rev-vdW-DF2 predicts that CHCCHCO adsorbed on Al/Ru-terminated RuAl(110) has a shortest bond from adsorbate C to surface Ru of 2.04 Å, a shortest bond from adsorbate C to surface Al of 2.21 Å, a shortest bond from adsorbate O to surface Al of 1.90 Å, a longest C-H bond length within the adsorbate of 1.10 Å, a longest C-C bond length within the adsorbate of 1.43 Å and a C-O bond length within the adsorbate of 1.34 Å.